Calculated properties

Task: estimate the SevenNet-l3i5 (machine-learned potential) result for Ga₈Al₂N₄As₅P in Pm, #6.
Answer: formation energy per atom -0.19 eV per atom